Simulation summary

Task: estimate the HSE06+D3 result for an isolated sheet of ordered In₀.₂₅Ga₀.₇₅Se (#8) (number of layers: 1) (remark: doubtful).
Answer: electron affinity 3.7 eV

Task: estimate the rVV10 result for an isolated sheet of La₂GeI₂ (#164) (2-layer-thick film).
Answer: electron affinity 4.6 eV

Q: What does PBEsol give for the (100) face of Ga₅NP₄ (#44) (d_slab = 3.7 Å)?
A: The electron affinity is 3.8 eV.

Q: What does HISS give for the (110) face of ZnV₂O₆ (#38) (d_slab = 5.6 Å)?
A: The electron affinity is 5.2 eV.

Task: estimate the rev-vdW-DF2 result for the (110) face of Cd₂HgTe₃ (#36) (d_slab = 13.8 Å).
Answer: electron affinity 4.3 eV

Task: estimate the HSE06 result for the (100) surface of SrCaHgAs2 (Cmc21) (8.7 Å film).
Answer: electron affinity 3.2 eV

Task: estimate the LDA result for the (010) surface of Ta3O7F (Cmmm) (10.7 Å film).
Answer: electron affinity 3.6 eV

Q: What does r²SCAN+rVV10 give for the (100) face of perovskite InCrO₃ (d_slab = 10.7 Å) (remark: not the ground state)?
A: The electron affinity is 4.4 eV.

Q: What does r2SCAN give for the (010) surface of AgHgSI (P212121) (3.8 Å film)?
A: The electron affinity is 3.4 eV.

Q: What does PBEsol give for the (101̄0) face of Cd₃SSe₂ (#186) (d_slab = 3.7 Å)?
A: The electron affinity is 3.8 eV.

Task: estimate the HSE12 result for the (101̄0) face of AgF (#194) (d_slab = 5.3 Å) (remark: doubtful: the cell's symmetry or starting geometry may have kept it from a lower structure).
Answer: electron affinity 5.2 eV

Q: What does r2SCAN give for the (001) face of Gd₂SCl₄ (#15) (d_slab = 3.4 Å)?
A: The electron affinity is 3.7 eV.

Q: What does HSE06 give for the (11-20) surface of Ga2Al2NP3 (P3m1) (9.2 Å film)?
A: The electron affinity is 3.5 eV.

Q: What does r²SCAN-L give for the (110) face of ordered In₀.₅Ga₀.₅Sb (#26) (d_slab = 11.6 Å)?
A: The electron affinity is 3.9 eV.

Task: estimate the HSE06 result for the (001) face of Mn₂CuAs₂O₈ (#2) (d_slab = 12.3 Å).
Answer: electron affinity 4.5 eV

Q: What does rev-vdW-DF2 give for an isolated sheet of ordered Hf₀.₇₅Ti₀.₂₅SSe (#6) (2-layer-thick film)?
A: The electron affinity is 5.6 eV.

Q: What does TPSS give for the (100) surface of GeS2 (Fdd2) (11.9 Å film) (remark: doubtful: the cells may differ in a second way, such as a distortion that only some of them made, so their differences needn't come from the stated change)?
A: The electron affinity is 4.3 eV.

Q: What does MGGAC give for a (001)-cut slab of AuBiO₂ (slab thickness of about 12 Å, surface indexed in the ordered cell)?
A: The electron affinity is 3.2 eV.

Q: What does HISS give for the (112̄0) face of PbHfO₃ (#148) (d_slab = 11.0 Å)?
A: The electron affinity is 2.1 eV.

Task: estimate the r²SCAN+SOC result for the (010) surface of CuNiSbS3 (P212121) (7.4 Å film).
Answer: electron affinity 5.2 eV

Q: What does LDA give for a sheet of Bi2Te3 (Pnma) (1 layer)?
A: The electron affinity is 4.5 eV.
As measured, Bi2Te3 (R-3m) has an electron affinity of 5.2 eV.

Task: estimate the PBEsol result for the (010) surface of BeZnSe2 (Pmc21) (13.2 Å film).
Answer: electron affinity 3.3 eV

Task: estimate the r2SCAN result for the (001) face of CsTiTe₂ (#15) (d_slab = 5.9 Å).
Answer: electron affinity 4.0 eV

Q: What does HSE06 give for a neutral vacant Mn site in a sheet of Mn₂GeI₆ (simulation box of 36 atoms) (remark: not the ground state)?
A: The electron affinity is 6.1 eV.

Q: What does WC give for the (112̄0) face of Ba₂H₃I (#164) (d_slab = 8.9 Å)?
A: The electron affinity is 1.3 eV.

Task: estimate the PBEsol result for the (010) face of PbCdOCl₂ (#14) (d_slab = 12.0 Å).
Answer: electron affinity 3.6 eV

Task: estimate the HISS+SOC result for the (100) face of Pb₂HgF₆ (#71) (d_slab = 8.2 Å).
Answer: electron affinity 2.8 eV

Task: estimate the HISS result for the (100) surface of BaPdO3 (C2/m) (19.5 Å film).
Answer: electron affinity 1.6 eV

Task: estimate the HSE06 result for the (111) face of Cs₂ThCl₆ (#225) (d_slab = 12.3 Å).
Answer: electron affinity 1.4 eV

Q: What does rVV10 give for a sheet of Tl2HfSe3 (P21/m) (2 layers)?
A: The electron affinity is 3.3 eV.

Task: estimate the optB88-vdW result for an isolated sheet of ordered In₀.₅Ga₀.₅S₀.₅Te₀.₅ (#160) (number of layers: 1) (remark: doubtful).
Answer: electron affinity 4.8 eV

Q: What does LDA give for the (112̄0) face of InAl₂NAs₂ (#156) (d_slab = 7.7 Å)?
A: The electron affinity is 4.7 eV.